Simulation summary

RuNi2Pt2Pd (space group P4/mmm) (-2% biaxial strain in the (001) plane) was studied in SCAN+rVV10, where its density of states N(E) averaged over approximately EF ± 0.2 eV equals 1.099 states/eV per atom, its spin polarization near the Fermi level equals -44.89 % and its highest spin moment of any atom equals 0.907 Bohr magnetons. Within SG4, PdHF6 (space group C2/m) (-0.75% biaxial strain in the (001) plane) (remark: doubtful: the average over energy may be far from the value at the Fermi level itself, and can even change the other way) is found to have a density of states N(E) averaged over approximately EF ± 0.2 eV of 0.743 states/eV per atom.